Relaxed structures from a DFT study of an ordered monolayer of the phosphonic acid C10H6F17O3P (R-PO(OH)2 → RPO3H* + H*, R = 1H,1H,2H,2H-perfluorodecyl, H* on a surface anion) on bare rutile SnO2(110)

They can include metastable forms, forms that only their symmetry keeps from distorting, and reference structures, such as a clean host or a free molecule. Many lattices were held, and may come from another functional. Learned potentials proposed many of the starting structures, and made any amorphous part.

A slab (20 C, 34 F, 12 H, 54 O, 2 P and 24 Sn atoms), relaxed in rev-vdW-DF2 with the first 36 atoms held:
146
Lattice="7.8635 5.4987 0 -3.8451 5.4987 0 0 0 48" pbc="T T F"
O 0.697 4.582 1
O 3.318 6.415 1
O 5.939 8.248 1
Sn -0.614 3.666 2.164
Sn 2.007 5.498 2.164
Sn 4.628 7.331 2.164
O 0.594 1.937 2.285
O 3.216 3.77 2.285
O -1.823 5.394 2.286
O 5.837 5.603 2.285
O 0.799 7.226 2.286
O 3.42 9.059 2.286
Sn 2.619 1.833 2.57
Sn 5.24 3.666 2.57
Sn 7.861 5.499 2.57
O 0.697 4.582 3.616
O 3.318 6.415 3.616
O 5.939 8.248 3.616
O 2.619 1.833 4.556
O 5.24 3.666 4.556
O 7.861 5.499 4.556
Sn 0.696 4.582 5.634
Sn 3.317 6.415 5.634
Sn 5.939 8.248 5.634
O 0.139 2.589 5.745
O 2.76 4.421 5.745
O -1.367 4.743 5.744
O 5.381 6.254 5.745
O 1.254 6.576 5.744
O 3.875 8.409 5.744
Sn 1.308 0.917 5.898
Sn 3.929 2.749 5.898
Sn 6.551 4.582 5.898
O 2.619 1.833 7.166
O 5.24 3.666 7.166
O 7.861 5.499 7.166
O -1.927 2.757 7.775
O 0.687 4.584 7.773
O 3.316 6.423 7.775
Sn -0.618 3.667 9.107
Sn 2.006 5.504 9.088
Sn 4.624 7.333 9.102
Sn 2.624 1.843 9.249
O 0.565 1.983 9.207
O 3.183 3.822 9.169
O -1.795 5.357 9.229
Sn 7.851 5.498 9.244
O 5.798 5.649 9.17
O 0.83 7.185 9.182
O 3.446 9.014 9.188
Sn 5.236 3.669 9.255
O 0.711 4.594 10.439
O 5.93 8.239 10.443
O 3.315 6.401 10.464
O 2.657 1.895 11.317
O 5.222 3.675 11.31
O 7.798 5.493 11.3
O 0.138 2.604 12.426
Sn 1.293 0.937 12.521
Sn 0.68 4.584 12.509
O -1.382 4.755 12.467
Sn 3.313 6.423 12.544
Sn 5.943 8.241 12.527
O 5.375 6.27 12.618
O 1.243 6.559 12.599
O 3.894 8.408 12.556
Sn 3.961 2.775 12.707
O 2.726 4.433 12.695
Sn 2.683 10.06 12.68
O 0.006 0.082 13.94
O 2.54 1.842 13.968
O 5.244 3.69 14.001
O -1.668 2.858 14.602
O 0.416 4.421 14.623
O 3.242 6.616 14.605
H -3.245 5.232 14.691
H -1.17 6.666 14.704
H 4.992 4.497 15.182
P -0.943 4.015 15.352
O -1.827 5.241 15.527
H 1.605 4.8 15.581
P 3.494 5.934 15.948
H 1.34 2.483 16.037
O 4.841 5.161 16.004
O 2.316 4.952 16.298
H 0.139 1.301 16.56
H 2.828 8.024 16.702
C 0.622 2.248 16.837
C -0.406 3.38 16.961
C 3.465 7.259 17.178
H 4.477 7.69 17.246
H -1.302 3.079 17.528
H 0.021 4.249 17.483
F -1.068 7.179 17.699
C 1.488 2.032 18.081
F -3.13 5.282 18.307
H 1.995 6.29 18.474
C 2.882 6.935 18.561
F 1.6 3.19 18.817
F 4.386 5.113 18.867
C 0.988 0.91 19.045
H 2.569 7.87 19.055
C 3.896 6.263 19.462
F -0.182 1.34 19.61
F -0.863 5.234 19.629
F 4.975 7.103 19.654
C -1.856 6.003 20.182
F 2.132 5.231 20.661
F -1.295 7.127 20.706
F 4.498 9.761 20.831
C 3.326 5.871 20.859
F 4.255 3.699 21.142
C -2.508 5.189 21.355
F -1.03 3.327 21.591
F 3.088 7.024 21.563
C 4.248 4.941 21.715
F 5.518 5.44 21.696
F 0.628 0.556 22.135
C -1.448 4.447 22.251
F -0.38 5.275 22.44
C 3.793 4.79 23.213
F 2.434 4.705 23.264
F -0.164 7.924 23.488
F 1.85 8.871 23.488
F 4.62 8.978 23.486
C -2.003 4.025 23.655
F 6.611 7.264 23.806
C 4.4 3.513 23.896
F 4.188 5.897 23.906
F 0.207 3.361 24.306
C -1.102 2.981 24.4
F -2.112 5.139 24.438
F 1.666 6.935 25.409
C 4.385 3.558 25.461
C -1.434 2.806 25.919
F 3.19 4.069 25.881
F 5.389 4.382 25.884
F -0.455 6.975 26.068
C 0.732 7.642 26.115
F 5.104 8.1 26.096
F -0.761 1.73 26.386
F -1.056 3.891 26.628
C 1.201 7.675 27.605
F 2.482 8.087 27.702
F 1.11 6.428 28.117
F 4.258 3.006 28.328

A slab (20 C, 34 F, 12 H, 54 O, 2 P and 24 Sn atoms), relaxed in rev-vdW-DF2 with the first 36 atoms held:
146
Lattice="7.8635 5.4987 0 -3.8451 5.4987 0 0 0 48" pbc="T T F"
O 0.697 4.582 1
O 3.318 6.415 1
O 5.939 8.248 1
Sn -0.614 3.666 2.164
Sn 2.007 5.498 2.164
Sn 4.628 7.331 2.164
O 0.594 1.937 2.285
O 3.216 3.77 2.285
O -1.823 5.394 2.286
O 5.837 5.603 2.285
O 0.799 7.226 2.286
O 3.42 9.059 2.286
Sn 2.619 1.833 2.57
Sn 5.24 3.666 2.57
Sn 7.861 5.499 2.57
O 0.697 4.582 3.616
O 3.318 6.415 3.616
O 5.939 8.248 3.616
O 2.619 1.833 4.556
O 5.24 3.666 4.556
O 7.861 5.499 4.556
Sn 0.696 4.582 5.634
Sn 3.317 6.415 5.634
Sn 5.939 8.248 5.634
O 0.139 2.589 5.745
O 2.76 4.421 5.745
O -1.367 4.743 5.744
O 5.381 6.254 5.745
O 1.254 6.576 5.744
O 3.875 8.409 5.744
Sn 1.308 0.917 5.898
Sn 3.929 2.749 5.898
Sn 6.551 4.582 5.898
O 2.619 1.833 7.166
O 5.24 3.666 7.166
O 7.861 5.499 7.166
O -1.918 2.75 7.774
O 0.697 4.578 7.777
O 3.317 6.41 7.777
Sn -0.612 3.666 9.107
Sn 2.01 5.499 9.106
Sn 4.626 7.327 9.091
O 0.565 1.976 9.225
O 3.188 3.818 9.186
O -1.794 5.351 9.21
O 5.803 5.646 9.179
O 0.835 7.183 9.176
Sn -1.218 7.335 9.243
O 3.451 9.01 9.172
Sn 4.01 10.989 9.248
Sn 1.398 9.163 9.255
O 0.707 4.59 10.448
O 5.925 8.237 10.437
O 3.318 6.427 10.47
O -1.173 7.347 11.3
O 1.405 9.164 11.31
O 3.973 10.944 11.314
O -1.366 4.734 12.417
O 0.147 2.58 12.474
Sn -1.916 2.756 12.505
Sn 0.687 4.592 12.532
Sn -2.527 6.397 12.523
O 2.736 4.43 12.581
O 5.388 6.279 12.603
Sn 3.319 6.414 12.556
O 1.255 6.565 12.626
Sn 3.945 2.775 12.674
Sn 6.516 4.566 12.705
O 3.9 8.405 12.676
O -1.235 7.246 13.941
O 5.218 3.663 13.993
O -3.763 5.477 13.965
O -1.673 2.936 14.619
O 0.438 4.458 14.613
O 3.401 6.279 14.625
H -0.036 0.657 14.705
H 2.014 2.087 14.69
H 1.56 8.384 15.168
P -0.306 3.3 15.342
O 0.563 2.056 15.501
H 4.943 8.159 15.555
P 3.086 6.998 15.937
O 1.698 7.693 15.984
O 4.19 8.078 16.235
H -2.626 4.948 16.61
H 2.698 4.822 16.66
H -1.196 6.009 16.726
C -0.756 3.871 16.99
C -1.667 5.098 17.127
C 3.099 5.701 17.194
H 4.155 5.476 17.421
H -1.224 2.999 17.474
H 0.202 4.032 17.511
H 1.267 6.276 18.226
F -0.174 0.904 18.26
C 2.277 5.911 18.468
C -1.947 5.292 18.61
F 1.618 2.138 18.694
F 3.035 8.127 18.853
C 0.967 0.967 19.011
H 2.169 4.947 18.989
F -2.509 4.146 19.132
F -0.749 5.523 19.272
C 2.894 6.889 19.444
F 4.156 6.47 19.829
F -0.114 3.248 20.409
F 0.893 7.749 20.358
C 0.546 0.964 20.549
F 7.154 5.937 20.636
C 2.028 7.07 20.727
C 0.549 2.375 21.224
F 1.658 5.83 21.174
F 1.849 2.777 21.341
F -2.445 5.674 21.261
F 3.538 8.795 21.413
C 2.724 7.824 21.914
F 5.014 4.095 22.306
F -1.508 2.313 22.397
C -0.167 2.399 22.629
F 3.489 6.926 22.605
F -0.4 4.757 22.813
C 1.7 8.484 22.903
F 0.702 7.583 23.148
F 0.23 1.314 23.357
C 0.103 3.682 23.491
F 1.446 3.852 23.655
F 3.516 9.549 24.02
C 2.331 8.919 24.27
F 5.374 5.65 24.568
F -1.814 3.162 24.853
C -0.539 3.637 24.923
F 3.962 3.988 24.984
F -1.486 5.847 25.04
F 2.571 7.801 25.017
C 5.261 4.395 25.095
C -0.603 5.024 25.645
F 0.203 2.797 25.703
F 0.614 5.616 25.659
C 5.627 4.454 26.616
F 3.14 10.026 26.751
F -1.007 4.825 26.92
F 5.602 6.825 27.024
F 3.679 5.761 27.128
F 1.334 8.815 27.219
C 5.006 5.67 27.381
F 5.185 5.486 28.708

A slab (20 C, 34 F, 12 H, 54 O, 2 P and 24 Sn atoms), relaxed in rev-vdW-DF2 with the first 36 atoms held:
146
Lattice="-9.0874 1.8329 0 1.2239 -7.3316 0 0 0 48" pbc="T T F"
O -0.701 -4.583 1
O -7.167 -0.917 1
O -4.546 0.916 1
Sn -2.011 -5.499 2.164
Sn 0.61 -3.666 2.164
Sn -5.856 0 2.164
O -5.841 -5.604 2.286
O -3.22 -3.771 2.286
O -7.269 -3.562 2.285
O -0.599 -1.938 2.286
O -4.648 -1.729 2.285
O -2.027 0.104 2.285
Sn -5.245 -3.666 2.57
Sn -2.623 -1.833 2.57
Sn -0.002 0 2.57
O -0.701 -4.583 3.616
O -7.167 -0.917 3.616
O -4.546 0.916 3.616
O -5.245 -3.666 4.556
O -2.624 -1.833 4.556
O -0.003 0 4.556
Sn -0.701 -4.582 5.634
Sn -7.167 -0.917 5.634
Sn -4.546 0.916 5.634
O -1.258 -6.576 5.745
O -2.765 -4.422 5.744
O -7.725 -2.91 5.745
O -0.144 -2.589 5.744
O -5.103 -1.077 5.745
O -6.61 1.077 5.744
Sn -6.555 -4.582 5.898
Sn -3.934 -2.749 5.898
Sn -1.313 -0.916 5.898
O -5.245 -3.666 7.166
O -2.623 -1.833 7.166
O -0.002 0 7.166
O -0.706 -4.578 7.773
O -7.167 -0.907 7.777
O -4.549 0.918 7.781
Sn -2.019 -5.501 9.1
Sn -8.475 -1.828 9.099
Sn -5.852 0.002 9.115
O -5.808 -5.648 9.189
Sn -7.863 -5.494 9.248
O -3.187 -3.811 9.202
Sn -5.248 -3.662 9.24
O -7.304 -3.513 9.166
O -0.57 -1.98 9.207
O -4.675 -1.681 9.179
O -2.058 0.149 9.2
Sn -2.626 -1.831 9.252
O -0.708 -4.594 10.432
O -7.141 -0.929 10.455
O -4.542 0.914 10.483
O -7.845 -5.464 11.304
O -5.247 -3.672 11.279
O -2.669 -1.783 11.327
O -0.135 -2.552 12.372
Sn -0.721 -4.544 12.492
O -7.761 -2.918 12.505
Sn -7.174 -0.936 12.541
O -2.766 -4.431 12.568
Sn -3.96 -2.754 12.631
O -5.109 -1.059 12.632
Sn -1.294 -0.889 12.606
Sn -4.542 0.916 12.586
O -1.252 -6.547 12.652
Sn -6.528 -4.569 12.656
O -6.602 1.042 12.68
O -5.248 -3.625 13.923
O -2.538 -1.904 14
O -9.05 1.774 13.972
H -2.016 -2.622 14.454
O -0.733 -4.064 14.564
O -7.467 -1.152 14.639
H 1.064 -6.634 14.689
O -4.414 0.836 14.691
H -4.714 -4.077 15.082
P 0.645 -4.045 15.329
O -7.853 -3.59 15.464
H -6.769 -0.072 15.566
O -4.153 -4.443 15.949
P -3.862 -5.963 15.966
O -6.406 0.568 16.27
H 0.257 -2.238 16.866
C 0.348 -3.331 16.965
H -1.935 -5.541 17.281
H -0.619 -3.702 17.342
H -2.709 -0.562 17.28
C -2.826 -6.171 17.417
H -6.665 -2.11 17.376
H -4.415 -1.015 17.511
C -3.644 -0.278 17.787
C -7.587 -1.858 17.926
F 0.595 -5.912 18.107
H -3.421 -5.712 18.227
H -7.356 -1.009 18.586
F -5.95 -4.322 18.712
C -7.94 -3.034 18.818
F -3.407 -2.74 19.269
F -1.479 -1.677 19.299
C -3.452 -0.356 19.298
C -6.709 -3.586 19.592
F -1.489 -6.616 19.736
F 0.2 -4.469 19.741
C -2.754 -1.661 19.807
F -4.681 -0.254 19.921
F -5.979 -2.512 20.012
F 1.018 -7.108 20.559
F -7.081 0.823 20.618
C -7.03 -4.45 20.848
F -4.658 -4.705 21.094
C -5.835 -5.345 21.339
F -2.01 -4.099 21.263
C -2.72 -1.819 21.381
F -0.468 -2.536 21.614
F -3.987 -2.111 21.793
F -7.402 -3.607 21.854
C -1.739 -2.927 21.912
F -2.352 -0.632 21.943
F -6.58 -0.679 22.811
F -4.916 0.784 22.803
C -5.917 -5.688 22.866
F -8.418 1.252 23.146
C -6.152 0.514 23.316
F -1.196 -5.491 23.528
C -1.841 -3.194 23.46
F -5.632 -4.562 23.582
F 0.417 -3.971 23.603
F -3.104 -3.622 23.736
C -0.844 -4.265 24.02
F -1.603 -2.022 24.124
F -4.195 -1.138 24.726
C -6.023 0.392 24.874
F -6.174 -1.999 25.147
F -4.024 -5.916 25.329
C -5.369 -0.939 25.366
F -7.258 0.49 25.445
F 0.949 -5.984 25.505
C -0.802 -4.338 25.592
F -1.078 -6.697 25.971
C -0.208 -5.679 26.138
F -2.052 -4.194 26.117
F -0.023 -3.319 26.051
F -5.134 -0.846 26.693
F 0.043 -5.54 27.459

A slab (10 C, 17 F, 6 H, 35 O, 1 P and 16 Sn atoms), relaxed in rev-vdW-DF2 with the first 24 atoms held:
85
Lattice="-6.4663 3.6658 0 -5.2423 -3.6658 0 0 0 48" pbc="T T F"
O -7.167 -0.917 1
O -4.546 0.916 1
Sn -5.856 0 2.164
Sn -3.235 1.833 2.164
O -4.648 -1.729 2.285
O -9.686 -0.105 2.286
O -2.027 0.104 2.285
O -7.065 1.728 2.286
Sn -2.623 -1.833 2.57
Sn -0.002 0 2.57
O -7.167 -0.917 3.616
O -4.546 0.916 3.616
O -2.624 -1.833 4.556
O -0.003 0 4.556
Sn -7.167 -0.917 5.634
Sn -4.546 0.916 5.634
O -5.103 -1.077 5.745
O -9.231 -0.756 5.744
O -2.482 0.756 5.745
O -6.61 1.077 5.744
Sn -3.934 -2.749 5.898
Sn -1.313 -0.916 5.898
O -2.623 -1.833 7.166
O -0.002 0 7.166
O -7.17 -0.919 7.781
O -4.542 0.917 7.78
Sn -5.853 -0.003 9.101
Sn -3.235 1.832 9.125
O -4.675 -1.69 9.206
O -9.655 -0.149 9.201
Sn -0.004 -0.004 9.242
O -2.058 0.149 9.18
O -7.032 1.683 9.19
Sn -9.085 1.833 9.242
O -7.152 -0.912 10.461
O -4.555 0.904 10.462
O -2.605 -1.821 11.301
O -0.022 -0.009 11.303
O -9.236 -0.75 12.444
O -2.462 0.725 12.484
Sn -3.942 -2.736 12.564
O -5.114 -1.061 12.607
Sn -7.169 -0.936 12.551
Sn -4.527 0.912 12.557
O -6.594 1.057 12.65
Sn -7.764 2.725 12.654
O -5.244 -3.608 13.965
O -2.678 -1.813 13.961
O -7.412 -1.076 14.601
O -4.317 1.104 14.616
H -11.102 -0.26 14.723
H -9.055 1.168 14.72
P -8.764 -1.41 15.324
O -9.629 -0.155 15.493
H -1.628 0.193 16.061
H -3.121 -0.548 16.702
C -2.371 0.24 16.873
C -3.037 1.622 16.937
F -6.884 1.83 17.208
H -7.589 -1.291 17.351
H -3.931 1.607 17.576
C -1.639 -0.028 18.174
F -5.788 -2.851 18.276
C -7.597 2.17 18.339
F -8.695 1.357 18.401
F -5.567 -0.024 18.823
F -2.459 0.247 19.249
F -5.503 2.598 19.379
C -6.677 1.924 19.59
C -6.312 0.423 19.882
F -7.452 -0.322 19.958
F -4.269 -1.672 20.413
F -7.292 2.442 20.691
C -5.51 0.211 21.224
F -4.423 1.035 21.223
C -5.024 -1.262 21.473
F -6.126 -2.064 21.572
F -9.503 0.216 22.027
F -6.33 0.559 22.26
F -3.009 -0.725 22.647
C -4.158 -1.451 22.767
C -10.204 0.735 23.059
F -11.283 -0.044 23.292
F -4.854 -1.006 23.853
F -9.419 0.726 24.16

A slab (10 C, 17 F, 6 H, 35 O, 1 P and 16 Sn atoms), relaxed in rev-vdW-DF2 with the first 24 atoms held:
85
Lattice="5.2423 3.6658 0 -3.8451 5.4987 0 0 0 48" pbc="T T F"
O 0.697 4.582 1
O 3.318 6.415 1
Sn -0.614 3.666 2.164
Sn 2.007 5.498 2.164
O 0.594 1.937 2.285
O 3.216 3.77 2.285
O -1.823 5.394 2.286
O 0.799 7.226 2.286
Sn 2.619 1.833 2.57
Sn 5.24 3.666 2.57
O 0.697 4.582 3.616
O 3.318 6.415 3.616
O 2.619 1.833 4.556
O 5.24 3.666 4.556
Sn 0.696 4.582 5.634
Sn 3.317 6.415 5.634
O 0.139 2.589 5.745
O 2.76 4.421 5.745
O -1.367 4.743 5.744
O 1.254 6.576 5.744
Sn 1.308 0.917 5.898
Sn 3.93 2.749 5.898
O 2.619 1.833 7.166
O 5.24 3.666 7.166
O -1.914 2.758 7.782
O 0.686 4.572 7.782
Sn -0.616 3.665 9.138
Sn 2.007 5.499 9.088
Sn 2.623 1.839 9.245
O 0.563 1.977 9.225
O 3.185 3.817 9.172
O -1.792 5.355 9.218
O 0.827 7.18 9.162
Sn 1.39 9.157 9.242
O 0.721 4.595 10.459
O 3.286 6.406 10.465
O 2.659 1.871 11.31
O 1.358 9.117 11.3
O 0.13 2.576 12.434
O -1.363 4.757 12.412
Sn 0.688 4.582 12.543
Sn -2.538 6.406 12.529
Sn -1.938 2.778 12.562
Sn 3.918 2.769 12.693
O 2.751 4.451 12.669
O 1.24 6.575 12.683
O -3.779 5.496 13.957
O -1.254 7.263 13.968
O -1.717 2.999 14.617
O 0.508 4.352 14.588
H -0.026 0.703 14.712
H 1.996 2.106 14.712
P -0.349 3.267 15.331
O 0.447 1.967 15.501
H -0.07 5.955 16.222
H -1.789 5.877 16.687
C -0.779 5.528 16.95
C -0.688 3.991 16.955
H -1.603 3.527 17.357
H 0.152 3.657 17.585
F 2.432 2.66 17.673
F 0.796 8.063 17.806
C -0.422 6.075 18.314
C -0.369 7.637 18.397
F 0.826 5.621 18.699
F 3.48 4.924 18.984
F -1.321 5.629 19.261
C 3.389 2.7 19.858
F 0.033 0.482 20.029
C 3.914 4.167 20.039
F 2.077 2.665 20.24
F -0.739 3.183 20.687
F 0.268 7.389 20.678
F 2.12 5.188 21.232
C 3.426 4.83 21.38
C -0.989 2.431 21.801
F -2.756 3.979 22.239
F 0.198 2.016 22.331
F 3.519 3.905 22.381
F -0.306 5.246 22.559
C -1.72 3.337 22.85
C -0.834 4.444 23.509
F 3.029 6.212 23.85
F 0.165 3.914 24.245
F -1.618 5.19 24.32

A slab (10 C, 17 F, 6 H, 35 O, 1 P and 16 Sn atoms), relaxed in rev-vdW-DF2 with the first 24 atoms held:
85
Lattice="-6.4663 3.6658 0 -5.2423 -3.6658 0 0 0 48" pbc="T T F"
O -7.167 -0.917 1
O -4.546 0.916 1
Sn -5.856 0 2.164
Sn -3.235 1.833 2.164
O -4.648 -1.729 2.285
O -9.686 -0.105 2.286
O -2.027 0.104 2.285
O -7.065 1.728 2.286
Sn -2.623 -1.833 2.57
Sn -0.002 0 2.57
O -7.167 -0.917 3.616
O -4.546 0.916 3.616
O -2.624 -1.833 4.556
O -0.003 0 4.556
Sn -7.167 -0.917 5.634
Sn -4.546 0.916 5.634
O -5.103 -1.077 5.745
O -9.231 -0.756 5.744
O -2.482 0.756 5.745
O -6.61 1.077 5.744
Sn -3.934 -2.749 5.898
Sn -1.313 -0.916 5.898
O -2.623 -1.833 7.166
O -0.002 0 7.166
O -7.169 -0.92 7.781
O -4.542 0.918 7.78
Sn -5.856 0.001 9.101
Sn -3.234 1.83 9.125
O -4.677 -1.685 9.193
O -9.653 -0.152 9.179
Sn -11.706 0.001 9.242
O -2.056 0.145 9.203
O -7.035 1.687 9.205
Sn -9.091 1.829 9.243
O -7.155 -0.907 10.46
O -4.558 0.909 10.463
O -11.689 0.008 11.301
O -9.1 1.811 11.303
O -2.474 0.743 12.444
Sn -7.18 -0.917 12.548
O -9.248 -0.732 12.484
O -5.111 -1.06 12.65
Sn -4.538 0.931 12.559
O -6.592 1.057 12.609
Sn -7.765 2.731 12.565
Sn -3.946 -2.732 12.653
O -9.031 1.808 13.966
O -6.461 3.601 13.961
O -7.389 -1.098 14.596
O -4.286 1.068 14.619
H -2.651 -1.176 14.724
H -0.606 0.253 14.721
P -2.927 1.415 15.322
O -2.051 0.169 15.491
H -9.513 0.201 16.043
H -5.417 2.737 16.813
C -8.576 -1.569 16.937
C -9.658 -0.479 16.898
F -4.598 -1.624 17.342
H -7.623 -1.169 17.322
H -3.628 1.264 17.592
F -8.46 1.182 18.095
C -9.571 0.361 18.161
C -4.364 -2.425 18.441
F -5.425 -3.277 18.581
F -5.554 0.44 19.12
F -9.408 -0.453 19.263
F -3.217 -0.65 19.546
C -4.278 -1.498 19.705
F -6.68 -1.345 19.799
C -5.547 -0.614 19.996
F -4.065 -2.284 20.801
F -7.657 0.989 20.999
F -5.862 2.279 21.19
C -5.568 -0.066 21.473
C -6.495 1.177 21.687
F -4.301 0.287 21.834
F -6.007 -1.071 22.288
F -1.681 -0.314 22.58
C -6.85 1.434 23.195
F -11.414 0.052 23.485
F -7.891 0.627 23.543
C -7.255 2.913 23.498
F -5.775 1.135 23.983
F -1.357 -0.69 24.722

A slab (20 C, 34 F, 12 H, 86 O, 2 P and 40 Sn atoms), relaxed in rev-vdW-DF2 with the first 60 atoms held:
194
Lattice="-14.3298 -1.8329 0 1.2239 -7.3316 0 0 0 48" pbc="T T F"
O -3.322 -6.416 1
O -12.409 -4.583 1
O -0.701 -4.583 1
O -9.788 -2.75 1
O -7.167 -0.917 1
Sn -4.632 -7.332 2.164
Sn -2.011 -5.499 2.164
Sn -11.099 -3.666 2.164
Sn 0.61 -3.666 2.164
Sn -8.477 -1.833 2.164
O -8.462 -7.437 2.286
O -12.511 -7.227 2.285
O -0.803 -7.227 2.285
O -5.841 -5.604 2.286
O -9.89 -5.394 2.285
O -3.22 -3.771 2.286
O -7.269 -3.561 2.285
O -12.307 -1.938 2.286
O -0.599 -1.938 2.286
O -4.648 -1.729 2.285
Sn -10.487 -7.332 2.57
Sn -7.866 -5.499 2.57
Sn -5.245 -3.666 2.57
Sn -2.623 -1.833 2.57
Sn -0.002 0 2.57
O -3.322 -6.416 3.616
O -12.409 -4.583 3.616
O -0.701 -4.583 3.616
O -9.788 -2.75 3.616
O -7.167 -0.917 3.616
O -10.487 -7.331 4.556
O -7.866 -5.498 4.556
O -5.245 -3.666 4.556
O -2.624 -1.833 4.556
O -0.003 0 4.556
Sn -3.322 -6.415 5.634
Sn -12.41 -4.582 5.634
Sn -0.701 -4.582 5.634
Sn -9.788 -2.749 5.634
Sn -7.167 -0.916 5.634
O -8.007 -8.088 5.744
O -12.967 -6.576 5.745
O -1.258 -6.576 5.745
O -5.386 -6.255 5.744
O -10.346 -4.743 5.745
O -2.765 -4.422 5.744
O -7.725 -2.91 5.745
O -11.852 -2.589 5.744
O -0.144 -2.589 5.744
O -5.103 -1.077 5.745
Sn -11.798 -8.248 5.898
Sn -9.176 -6.415 5.898
Sn -6.555 -4.582 5.898
Sn -3.934 -2.749 5.898
Sn -1.313 -0.916 5.898
O -10.487 -7.332 7.166
O -7.866 -5.499 7.166
O -5.245 -3.666 7.166
O -2.623 -1.833 7.166
O -0.002 0 7.166
O -3.297 -6.405 7.777
O -12.406 -4.575 7.78
O -0.716 -4.586 7.786
O -9.813 -2.759 7.768
O -7.157 -0.92 7.754
Sn -8.493 -1.84 9.046
Sn -4.615 -7.321 9.057
Sn -11.101 -3.665 9.14
Sn 0.608 -3.669 9.089
O -8.425 -7.481 9.161
O -12.536 -7.186 9.211
O -0.838 -7.183 9.187
O -5.802 -5.651 9.161
Sn -2.011 -5.498 9.151
O -9.918 -5.341 9.181
O -3.2 -3.817 9.228
O -7.302 -3.51 9.166
O -12.272 -1.976 9.209
O -0.575 -1.983 9.189
Sn -2.625 -1.832 9.247
O -4.686 -1.691 9.215
Sn -0.003 -0.003 9.244
Sn -10.477 -7.323 9.254
Sn -7.863 -5.495 9.257
Sn -5.256 -3.675 9.26
O -5.947 -8.239 10.378
O -12.439 -4.585 10.447
O -3.352 -6.441 10.48
O -0.687 -4.573 10.465
O -9.745 -2.729 10.46
O -10.427 -7.301 11.313
O -7.797 -5.536 11.296
O -5.329 -3.683 11.339
O -2.635 -1.815 11.308
O -0.025 -0.008 11.301
Sn -5.958 -8.227 12.372
O -10.345 -4.748 12.406
O -11.85 -2.57 12.424
Sn -11.79 -8.224 12.549
O -1.243 -6.607 12.483
Sn -12.398 -4.573 12.531
O -2.773 -4.429 12.45
O -12.975 -6.555 12.584
Sn -3.3 -6.43 12.595
Sn -0.697 -4.604 12.556
Sn -9.781 -2.77 12.567
Sn -3.96 -2.76 12.568
O -0.14 -2.611 12.637
O -7.968 -8.103 12.682
Sn -9.132 -6.377 12.7
O -5.372 -6.304 12.737
O -7.699 -2.84 12.698
O -5.155 -1.076 12.655
Sn -1.3 -0.939 12.657
Sn -6.597 -4.61 12.759
O -13.099 -9.106 13.953
O -10.541 -7.322 13.953
O -7.915 -5.452 13.992
O -5.226 -3.608 13.988
O -2.694 -1.805 13.953
O -0.923 -4.739 14.612
O -12.194 -4.416 14.572
O -10.047 -2.92 14.605
H -10.43 -7.996 14.706
O -3.051 -6.24 14.655
H -2.604 -2.483 14.717
H -13.707 -2.1 14.706
H -4.631 -3.911 14.759
P -2.272 -5.063 15.345
P -11.401 -3.28 15.317
O -3.146 -3.813 15.483
O -12.267 -2.033 15.493
H -9.33 -5.143 15.863
H -10.783 -6.116 16.21
F -8.143 -7.145 16.32
H -0.025 -6.65 16.311
C -10.123 -5.328 16.607
C -10.919 -4.044 16.876
H -2.544 -0.394 16.909
C -1.81 -5.596 17.003
C -0.814 -6.759 17.072
F -7.881 -1.831 17.231
H -11.836 -4.243 17.448
H -10.32 -3.308 17.432
H -2.742 -5.828 17.541
H -1.383 -4.69 17.468
C -8.59 -7.14 17.617
F -14.065 -2.769 17.564
F -9.389 -8.239 17.787
C -9.455 -5.847 17.858
F -6.404 -6.371 18.147
F -5.609 -0.793 18.154
F -6.179 -3.623 18.319
F -3.74 -2.807 18.341
C -0.14 -6.773 18.433
F -8.621 -4.874 18.382
C -7.343 -7.281 18.547
C -7.903 -1.371 18.519
F 0.668 -5.655 18.569
C -0.476 -0.694 18.692
F -10.38 -6.144 18.836
F -1.304 -1.769 18.886
C -6.436 -1.38 19.078
F -8.659 -2.216 19.277
F -1.081 -6.716 19.441
F -13.127 -4.644 19.362
C -5.879 -2.814 19.375
F -12.739 -1.686 19.518
C -4.326 -2.843 19.574
F -4.241 -5.233 19.709
F -7.72 -7.012 19.83
C -13.823 -2.418 19.909
F -5.185 -7.984 20.23
F -2.432 -4.105 20.247
C -3.782 -4.109 20.312
F -3.932 -1.751 20.292
C -13.331 -3.817 20.434
F -10.962 -3.543 20.385
F -6.483 -3.301 20.497
F 1.109 -7.271 20.936
F 0.025 -2.522 21.221
C -11.997 -3.738 21.255
F -12.011 -6.129 21.355
F -9.442 -5.513 21.509
F -4.151 -4.119 21.607
C -11.704 -5.028 22.101
F -12.073 -2.67 22.101
C -10.212 -5.144 22.568
F -9.788 -3.926 23.022
F -12.504 -5.01 23.208
F -10.546 -7.371 23.396
C -9.973 -6.186 23.709
F -8.642 -6.372 23.856
F -10.476 -5.749 24.883
